Relaxed structures from a DFT study of atomic N adsorbed on Ge(111), with one H on each top Ge atom

They can include metastable forms and reference structures, such as a clean host or a free molecule. Learned potentials proposed many of the starting structures, and made any amorphous part.

A slab (Ge54H18N, net moment 1 μB), relaxed in r2SCAN+rVV10 with the first 27 atoms held:
73
Lattice="11.9997 0 0 -5.9999 10.3921 0 0 0 27" pbc="T T F"
H 0 0 5
H 4 0 5
H 8 0 5
H -2 3.464 5
H 2 3.464 5
H 6 3.464 5
H -4 6.928 5
H 0 6.928 5
H 4 6.928 5
Ge 0 0 6.541
Ge 4 0 6.541
Ge 8 0 6.541
Ge -2 3.464 6.541
Ge 2 3.464 6.541
Ge 6 3.464 6.541
Ge -4 6.928 6.541
Ge 0 6.928 6.541
Ge 4 6.928 6.541
Ge 0 2.309 7.358
Ge 4 2.309 7.358
Ge 8 2.309 7.358
Ge -2 5.773 7.358
Ge 2 5.773 7.358
Ge 6 5.773 7.358
Ge -4 9.237 7.358
Ge 0 9.237 7.358
Ge 4 9.237 7.358
Ge -0.036 2.33 9.811
Ge 3.99 2.265 9.771
Ge 7.978 2.318 9.794
Ge -2.019 5.788 9.794
Ge 1.999 5.753 9.784
Ge 5.989 5.78 9.784
Ge 4.017 9.248 9.784
Ge -3.967 9.268 9.771
Ge 0.079 9.192 9.867
Ge 3.994 4.567 10.533
Ge 6.042 8.114 10.533
Ge 5.991 1.138 10.602
Ge 1.966 1.175 10.613
Ge 9.962 1.154 10.627
Ge 7.982 4.629 10.608
Ge -0.018 4.652 10.627
Ge -1.99 8.099 10.602
Ge 2.132 8.007 10.738
N 2.468 7.815 12.56
Ge 3.927 4.609 12.942
Ge 5.972 8.151 12.942
Ge 5.86 1.266 13.024
Ge 7.946 4.65 13.047
Ge -2.165 8.148 13.024
Ge 1.894 1.216 13.053
Ge 9.886 1.169 13.073
Ge -0.069 4.71 13.073
Ge 3.932 6.968 13.367
Ge 11.903 0.025 13.822
Ge 3.892 0.062 13.825
Ge 1.93 3.536 13.822
Ge 9.951 3.493 13.83
Ge 5.908 3.553 13.806
Ge 7.878 6.964 13.806
Ge 7.812 0.34 14.095
Ge -0.387 6.921 14.095
Ge 1.581 8.325 14.131
H 3.549 7.189 14.867
H 5.883 3.533 15.346
H 7.882 6.995 15.346
H 3.931 0.04 15.367
H 2.013 3.542 15.361
H 9.948 3.495 15.373
H 5.94 10.342 15.361
H 7.803 0.89 15.536
H -0.868 6.655 15.536

A slab (Ge54H18N, net moment 1 μB), relaxed in r2SCAN+rVV10 with the first 27 atoms held:
73
Lattice="11.9997 0 0 -5.9999 10.3921 0 0 0 27" pbc="T T F"
H 0 0 5
H 4 0 5
H 8 0 5
H -2 3.464 5
H 2 3.464 5
H 6 3.464 5
H -4 6.928 5
H 0 6.928 5
H 4 6.928 5
Ge 0 0 6.541
Ge 4 0 6.541
Ge 8 0 6.541
Ge -2 3.464 6.541
Ge 2 3.464 6.541
Ge 6 3.464 6.541
Ge -4 6.928 6.541
Ge 0 6.928 6.541
Ge 4 6.928 6.541
Ge 0 2.309 7.358
Ge 4 2.309 7.358
Ge 8 2.309 7.358
Ge -2 5.773 7.358
Ge 2 5.773 7.358
Ge 6 5.773 7.358
Ge -4 9.237 7.358
Ge 0 9.237 7.358
Ge 4 9.237 7.358
Ge -0.008 2.316 9.793
Ge 3.999 2.293 9.784
Ge 7.999 2.312 9.791
Ge -2.004 5.777 9.79
Ge 2.01 5.768 9.804
Ge 6.007 5.773 9.791
Ge 0.043 9.208 9.814
Ge 3.99 9.233 9.804
Ge -4.002 9.253 9.784
Ge 6.003 1.137 10.58
Ge 1.991 1.165 10.614
Ge 9.996 1.156 10.61
Ge 0 4.626 10.606
Ge 4.015 4.604 10.589
Ge 8.003 4.618 10.614
Ge -2.002 8.095 10.574
Ge 5.999 8.087 10.587
Ge 2.047 8.042 10.726
Ge 5.979 1.15 13.002
Ge 9.986 1.188 13.048
Ge 4.054 4.552 13.026
Ge -0.007 4.664 13.042
Ge -2.109 8.126 12.993
Ge 5.984 8.131 13.026
Ge 1.973 1.195 13.055
Ge 7.988 4.63 13.054
Ge 1.81 8.189 13.227
Ge 3.975 0.025 13.812
Ge 11.978 0.031 13.843
Ge 6.018 3.404 13.808
Ge -1.994 3.495 13.831
Ge 2.002 3.512 13.831
Ge -0.186 6.971 13.815
Ge 7.955 6.957 13.803
Ge 7.964 0.106 13.855
Ge 4.476 6.644 14.172
N 2.868 7.422 14.572
H 2.3 6.744 15.075
H 6.003 3.388 15.348
H -4.006 6.981 15.343
H 11.987 0.014 15.383
H 7.941 0.162 15.393
H -1.987 3.486 15.373
H 2.007 3.509 15.374
H -0.202 6.943 15.359
H -1.997 10.389 15.353
